compound & space group & method & result \\
\hline
tetragonal CeRh2Ge2 & I4/mmm, no. 139 & r²SCAN & main component Vzz of the EFG tensor at Rh -2.75 ×10²¹ V/m²; EFG asymmetry parameter η at the Rh site 0.00; main component Vzz of the EFG tensor at Ge 5.35 ×10²¹ V/m²; EFG asymmetry parameter η at the Ge site 0.00; magnitude of e²qQ/h at the Ge site 25.4 MHz; highest zero-field quadrupole resonance frequency of the Ge nuclei 4.23 MHz \\
orthorhombic NaPbCuO4 & Imma, no. 74 & r2SCAN + spin-orbit coupling & valence-band spin splitting 0.00 meV; k-linear spin-splitting coefficient of the valence band 0.00 eV Å; spin-splitting energy ΔE (CB) 0.00 meV; coefficient α of the linear-in-k spin splitting in the conduction band 0.00 eV Å \\
hexagonal Hf4AlC2P & P-6m2, no. 187 & r²SCAN & NN Hf–C separation 2.29 Å; NN Hf–P separation 2.62 Å; NN Hf–Al separation 2.99 Å \\
tetragonal Sc3CuGa2 & P4/mmm, no. 123 & r²SCAN & n(Ga 4p) per atom summed over filled states 2.5; gallium 4p band centre (filled states only, Fermi level at zero) -2.52 eV \\
monoclinic Al(OH)2At·2H2O & C2/c, no. 15 & r2SCAN+rVV10 & n(At 6p) per atom summed over filled states 5.5; DOS-weighted average of E − E_VBM over occupied At 6p states -0.48 eV \\
BaPd4O8 & R-3m & r²SCAN & total magnetic moment per atom 0.00 μB per atom \\
Mg6PdBi3 & P21/m & r2SCAN+rVV10 & n(Pd 4d) per atom summed over filled states 9.7; palladium 4d band centre (filled states only, Fermi level at zero) -3.35 eV; n(Bi 6s) per atom summed over filled states 1.9; bismuth 6s band centre (filled states only, Fermi level at zero) -10.80 eV; n(Bi 6p) per atom summed over filled states 4.3; bismuth 6p band centre (filled states only, Fermi level at zero) -2.29 eV \\
monoclinic MgAs2S4 & C2/m, no. 12 & r2SCAN+rVV10 & elastic stiffness C44 18.9 GPa; elastic stiffness C55 19.3 GPa; elastic stiffness C66 33.6 GPa; elastic stiffness C15 6.9 GPa; elastic stiffness C25 -4.7 GPa; elastic stiffness C35 1.9 GPa \\
orthorhombic Ca3Au7Si4 & Imm2, no. 44 & r²SCAN & bandgap calculated with spin–orbit coupling (SOC) 0.00 eV \\
monoclinic Pd8GaGe2 & C2/m, no. 12 & r²SCAN & Re εr at 633 nm wavelength -3.4; imaginary relative permittivity (2nk) at 633 nm 19 \\
monoclinic CsAgYBr6 & C2, no. 5 & r2SCAN+rVV10 & energy above the convex hull 81 meV atom⁻¹; cohesive energy per atom 3.39 eV per atom; density 3.86 g/cc \\
LaFeGa & C2/m & r²SCAN & ωp 2.69 eV; Fermi velocity vF (rms) 3.49 ×10⁵ m/s; ρλ 25.7 ×10⁻¹⁶ Ω m²; lowest Drude plasma frequency 2.41 eV; plasma frequency along the direction where it is highest 2.84 eV; resistivity scaling figure of merit ρλ for the best axis 23.2 ×10⁻¹⁶ Ω m² \\
orthorhombic K2SrCl4 & Pbam, no. 55 & r2SCAN+rVV10 & electron effective mass along [001] 0.45 m_0; electron m* (∥ a) 0.49 m_0; electron effective mass along [010] 0.52 m_0 \\
rhombohedral ScHf2Zr4 & R-3m, no. 166 & r²SCAN & bulk modulus K 91 GPa \\
MgHgSe2 & P3m1 & r2SCAN+rVV10 & n(Hg 5d) per atom summed over filled states 10; DOS-weighted average of E − E_VBM over occupied Hg 5d states -6.44 eV; n(Se 4p) per atom summed over filled states 5.2; DOS-weighted average of E − E_VBM over occupied Se 4p states -2.09 eV \\
tetragonal tungsten trioxide (WO3) & P-421m, no. 113 & r²SCAN & average Bader volume per W atom 8.9 Å3; average Bader volume per O atom 14.9 Å3 \\
triclinic C14H24N6Rb2 & P-1, no. 2 & r2SCAN+rVV10 & CBM effective mass 9.80 m_0 \\
rhombohedral Sc2HfZr & R3m, no. 160 & r²SCAN & spin contribution to the total magnetic moment with SOC 0.66 μB per formula unit \\
orthorhombic ScAg2 & Cmcm, no. 63 & r²SCAN & ωp 4.48 eV; Fermi velocity vF (rms) 5.38 ×10⁵ m/s; ρλ 14.0 ×10⁻¹⁶ Ω m²; lowest Drude plasma frequency 3.82 eV; plasma frequency along the direction where it is highest 4.90 eV; resistivity scaling figure of merit ρλ for the best axis 11.1 ×10⁻¹⁶ Ω m² \\
orthorhombic Hf5Pd9P7 & Amm2, no. 38 & r²SCAN & worst-axis resistivity scaling figure of merit ρ0 × λ 104 ×10⁻¹⁶ Ω m² \\
orthorhombic V12Ga3Sn & Pmmm, no. 47 & r²SCAN & N(EF) including spin-orbit coupling 0.96 per eV per atom \\
monoclinic La2AgS4 & P21/c, no. 14 & HSE06 & theoretical energy gap 2.68 eV \\
rhombohedral Rb4ScPa3Te8 & R-3m, no. 166 & r2SCAN+rVV10 & DOS-weighted average of E − E_VBM over occupied Pa 5f states -0.75 eV; n(Te 5s) per atom summed over filled states 1.7; DOS-weighted average of E − E_VBM over occupied Te 5s states -11.54 eV; n(Te 5p) per atom summed over filled states 4.6; DOS-weighted average of E − E_VBM over occupied Te 5p states -3.22 eV \\
tetragonal Ba2AuZn & P4/mmm, no. 123 & r²SCAN & PDOS(EF) of barium 5d orbitals per eV per atom of Ba 1.34; PDOS(EF) of gold 5d orbitals per eV per atom of Au 0.074; PDOS(EF) of zinc 3d orbitals per eV per atom of Zn 0.009 \\
Ba3SrY8Cu4O20 & Pm & r2SCAN+U & theoretical minimum direct band gap 2.14 eV \\
hexagonal LaAgZn3 & P63/mmc, no. 194 & r²SCAN & PDOS(EF) of lanthanum 5d orbitals per eV per atom of La 1.28; PDOS(EF) of lanthanum 4f orbitals per eV per atom of La 0.12; PDOS(EF) of silver 4d orbitals per eV per atom of Ag 0.054; PDOS(EF) of zinc 3d orbitals per eV per atom of Zn 0.008 \\
PdAu2F8 & P21/c & r²SCAN & valence-band hole effective mass at an angle of 18° to c 24 m_0 \\
rhombohedral sodium manganese trifluoride (NaMnF3) & R3c, no. 161 & r2SCAN+U shifted to the HSE06 gap & direct absorption onset at α = 1 μm⁻¹ 5.96 eV; theoretical absorption edge offset above Eg 0.87 eV; direct absorption onset at α = 10 μm⁻¹ 7.03 eV; direct optical absorption coefficient α at λ = 589 nm 0.00 per μm; limiting efficiency of a 0.5-micrometre-thick solar cell based on the direct absorption spectrum 0.0 % \\
Ba2PdZrO6 & Fm-3m & r²SCAN & CBM effective mass 0.41 m_0 \\
orthorhombic CoRuP & Pnma, no. 62 & r²SCAN & bulk modulus K 254 GPa \\
CaB2O4 & Cc & r2SCAN shifted to the HSE06 gap & index of refraction at 589 nm along a principal axis tilted 42° from a 1.68; refractive index n along [010] at λ = 589 nm 1.68; principal refractive index at 589 nm (axis inclined 25° to c) 1.71 \\
orthorhombic Pu2O(AsO4)2 & C2221, no. 20 & r2SCAN+U & size of the spin moment per plutonium atom with spin-orbit interaction included 3.27 μ_B; spin contribution to the total magnetic moment with SOC 7.69 μB per formula unit \\